ωB97X-D3(BJ) predicts that the gas-phase oxidative addition RhCp + SiH2Cl2 → Rh(SiH2Cl)CpCl has a ΔrS(298 K, 1 bar) of -161.0 J/(mol K) and a zero-point energy difference (products minus reactants) of 6.0 kJ/mol. ωB97X-D3(BJ) predicts that the ligand-exchange pathway from RuCl₂(CO)₃ + Si₂H₆ to RuHCl(CO)₃ + SiH₃SiH₂Cl in the gas phase has a ΔrS(298 K, 1 bar) of 21.3 J/(mol K) and a zero-point energy difference (products minus reactants) of 2.7 kJ/mol. ωB97X-D3(BJ) predicts that the abstraction reaction RuCl₂(CO)₃ + H → RuCl(CO)₃ + HCl in the gas phase has a ΔrS(298 K, 1 bar) of 45.8 J/(mol K) and a zero-point energy difference (products minus reactants) of 11.1 kJ/mol. ωB97X-D3(BJ) predicts that the gas-phase protolysis MoO2I2 + HCl → MoO2ClI + HI has a ΔrS(298 K, 1 bar) of 8.5 J/(mol K) and a zero-point energy difference (products minus reactants) of -2.0 kJ/mol.